DFT results

At the HSE06 level, Se_O (site 1 of 2) in CdTlN3O6 [R3, rhombohedral] (with 16.7% selenium) (remark: doubtful) shows an avg. dopant–NN distance of 1.848 angstrom.